one adsorbed tin atom at a step with a triangular microfacet (B type) on the (0001) surface of zinc
functional: transition-state theory on PBEsol with r²SCAN+rVV10's prefactor
remark: the same calculation in r2SCAN+rVV10 missed its lab check on barriers; the prefactor is assumed, and may be tenfold off
k_ex,down per path (T = 25 °C): 1.4e+08 s⁻¹
k_ex,down per path (T = 100 °C): 8.8e+08 s⁻¹
k_ex,down per path (T = 250 °C): 7.3e+09 s⁻¹
k_ex,down per path (T = 400 °C): 2.4e+10 s⁻¹

free-standing Hf0.5Zr0.5O2 slab (parent phase: monoclinic P21/c, orientation: (001), cation layers: 6), Hf and Zr in alternate planes, 2×1 cell, bare, doped with 1 Be for Hf and 1 O vacancy per 53 Å² cell, dopants in the outermost cation layer at the face with the lower vacuum level before doping
functional: r²SCAN on r²SCAN+rVV10 geometries
remark: the same calculation in r2SCAN+rVV10 missed its lab check
E(Be at site) − E(Be at mid-film), negative if favorable: -1.788 eV per Be